Compound	Case	Functional	Remark	Total electron-impact ionization cross section at 10 eV [Å²]	Total electron-impact ionization cross section at 12 eV [Å²]	Total electron-impact ionization cross section at 15 eV [Å²]	Total electron-impact ionization cross section at 20 eV [Å²]	Total electron-impact ionization cross section at 30 eV [Å²]	Total electron-impact ionization cross section at 50 eV [Å²]
gaseous BH2	name: boron dihydride	binary-encounter-Bethe (BEB) theory on G0W0 levels//ωB97X-D3(BJ)	not checked against measurements	0.0981	0.313	0.656	1.39	2.42	3.05
gaseous GaMe2(NHMe)	name: dimethyl(methylamido)gallium	binary-encounter-Bethe (BEB) theory on G0W0 levels//ωB97X-D3(BJ)	not checked against measurements	0.208	0.860	2.35	5.89	10.8	14.7
gaseous ScH(NEtMe)2	name: bis(ethylmethylamido)hydridoscandium	binary-encounter-Bethe (BEB) theory on G0W0 levels//ωB97X-D3(BJ)	not checked against measurements	0.821	2.17	5.16	11.4	20.1	26.8
gaseous BCl2(StBu)	name: (tert-butanethiolato)dichloroborane	binary-encounter-Bethe (BEB) theory on G0W0 levels//ωB97X-D3(BJ)	not checked against measurements	0.0295	0.590	3.12	8.75	16.6	22.7
gaseous ReCl2	name: rhenium dichloride	binary-encounter-Bethe (BEB) theory on G0W0 levels//ωB97X-D3(BJ)	not checked against measurements	0.0677	0.450	2.51	5.77	9.69	12.4
gaseous Al(tBu)Cl2	name: (tert-butyl)dichloroaluminium	binary-encounter-Bethe (BEB) theory on G0W0 levels//ωB97X-D3(BJ)	not checked against measurements	0.0108	0.318	2.63	7.80	14.9	20.3
gaseous Ga(acac)3	name: tris(acetylacetonato)gallium	binary-encounter-Bethe (BEB) theory on G0W0 levels//ωB97X-D3(BJ)	not checked against measurements	0.905	2.64	7.01	17.7	33.6	47.5
gaseous V(SH)3	name: tris(sulfanyl)vanadium	binary-encounter-Bethe (BEB) theory on G0W0 levels//ωB97X-D3(BJ)	not checked against measurements	0.0902	1.33	3.85	7.80	12.8	16.2